- Ge–O rupture in Ge(GeH3)(OH)2–OGeH3 by HF2⁻ in aqueous medium (cluster model, native GeOx), associative pathway, 3 additional explicit waters, etchant concentration 1 mol/L: LC-ωPBE-D3(BJ)/SMD//B3LYP-D4 (remark: this method missed its lab check; the change with temperature is unreliable) log10 of the Eyring rate constant per bond (s⁻¹) at 80 °C and 1 M etchant 3.8
- bare Pd(111), ordered monolayer of the thiol C12H26S (R-SH → RS* + ½ H2, R = dodecyl), 3.81 molecules per nm², 1 per cell: rev-vdW-DF2 (remark: this kind of calculation missed its lab check; r2SCAN+rVV10's magnetism here may be an artefact) adlayer thickness from the outermost atom of the uncoated surface to that of the adsorbates, disregarding hydrogen 12.2 angstrom
- OH-terminated α-cristobalite SiO2(101) with 4.9 OH nm⁻² as single silanols, reaction Mg-O-H* + SiMe3(NMe2) → Mg-O-SiMe3* + HNMe2 (next cycle's ligand exchange; following O-H* + MgCp2 → O-Mg(C5H5)* + CpH and then O-Mg(C5H5)* + H2O → O-Mg(OH)* + CpH; the grafted Mg is bonded to two O and one OH of the surface), cell area 1.63 nm²: HSE06-D3(BJ)//r2SCAN+rVV10 with a ωB97M-V cluster correction (remark: not checked against measurements; the reference surface relaxed to a lower form; the starting fragment isn't quite the equation's) pre-reaction adsorption energy (negative = energetically favorable) -0.98 eV
- N1 W1 in Pm-3m, boron trapped by the tungsten vacancy, B in 3-fold N coordination: r²SCAN (remark: not checked against measurements) interstitial B–vacancy binding energy without zero-point correction (positive = attractive) 0.90 eV, ZPE-corrected binding energy of interstitial boron to the vacancy (positive for attraction) 0.90 eV
- amorphous phase of In-Ga-Zn-O with 1:4:1 cation stoichiometry, O atom (bonded to 1 In and 2 Ga; 2.40 Å from the defect) at interstitial H (charge -1; as H on metal; nearest metals In at 1.7 Å, Ga at 2.6 Å, In at 2.7 Å, Ga at 2.8 Å and Zn at 2.8 Å): r²SCAN (remark: such values missed their lab check; a learned potential made the glass; usually not the lowest form at this charge) ¹⁷O quadrupolar coupling constant C_Q 5.69 MHz, ηQ 0.56
- bulk AlAs (F-43m) in which 3.12% of the arsenic sites are occupied by germanium (impurity density 6.8×10²⁰ cm⁻³), periodically doped with neutral impurities, r2SCAN cell parameters from before doping, excluding SOC: HSE06 on r2SCAN geometries (remark: not checked against measurements; unreliable, as the coarse k-mesh may polarize the carriers falsely) total magnetization per dopant atom 1 μ_B, local magnetic moment of Ge 0.14 μ_B, moment carried by the atoms neighbouring germanium 0.05 μ_B
- amorphous Al2O3 between TiN(001) electrodes with 5.2 more O per nm², O atom (bonded to 3 Al at 1.73 to 1.90 Å; 2.8 Å from the defect's centre; 3.5 Å into the amorphous Al2O3 from the electrode's outer plane) at interstitial O (1.7 Å into the amorphous Al2O3 from the electrode's outer plane) in a stack: PBEsol ΔSCF on r2SCAN geometries (remark: atoms' shifts narrowly missed their lab check; one small model of the interface; the stack has a lower, rebuilt form; includes a wider rearrangement of the stack; atoms move off their sites) XPS binding-energy shift of O 1s from the same atom's defect-free value 0.06 eV, initial-state contribution to the O 1s core-level shift relative to the same atom without the defect -0.85 eV, ΔEB^final(O 1s), screening term only, vs. the same atom without the defect 0.91 eV
- 4H-SiC in P63mc, Ti on Si's site next to interstitial C, 4H polytype, charge -1, spin 1/2, on the quasi-cubic site of Si, about Cs symmetry, nucleus: C with 1 C at 1.38 Å, 2 Si at 1.80 to 1.81 Å and 1 Ti at 2.08 Å, 1.38 Å from the atom with the most spin: HSE A(¹³C) principal value (smallest in magnitude) -0.42 MHz, middle principal component of the carbon-13 HFC tensor (ordered by magnitude) -22.0 MHz, ¹³C hyperfine tensor eigenvalue with the largest absolute value -25.9 MHz, core contribution to A_iso(¹³C) -6.72 MHz